Computed values

hexagonal magnesium tantalum nitride (MgTaN2) in P63/mmc, (10-13) facet by r2SCAN meta-GGA -> γ_surf 2.26 J/m²
CsCdIBr2 in P4/mmm by r2SCAN meta-GGA -> shear modulus G 13 GPa, elastic modulus 33 GPa